Computed values

When In1 Na1 Te4 Zn2 in I-4 is calculated with HSEsol, the energy of formation is -0.59 eV/atom.